Crystal & Space group & System & Theory & Result \\
\hline
body-centered cubic Li & - & partner: sapphire(0001), face: (1 1 0) & DFT-r2SCAN & work of adhesion on sapphire(0001) (r2SCAN) 1.89 J m-2; W$_{adh}$/(2γ_film) on a sapphire(0001) substrate calculated with r²SCAN 1.88; interfacial energy with sapphire(0001) (r2SCAN) 0.49 J m-2 \\
Zr$_{2}$MoPd & No. 225 & partner: sapphire(0001) & DFT-r2SCAN & work of adhesion on sapphire(0001) (r2SCAN) 2.87 J m-2; W$_{adh}$/(2γ_film) on a sapphire(0001) substrate calculated with r²SCAN 0.67 \\
L12 ZrAl$_{3}$ & No. 221 & - & DFT-r2SCAN & work of adhesion on sapphire(0001) (r2SCAN) 0.75 J m-2 \\
Cu$_{2}$CdGeTe$_{4}$ & No. 121 & - & DFT-r2SCAN & work of adhesion on sapphire(0001) (r2SCAN) 0.48 J m-2; interfacial energy with sapphire(0001) (r2SCAN) 1.72 J m-2; W$_{adh}$/(2γ_film) on a sapphire(0001) substrate calculated with r²SCAN 0.76 \\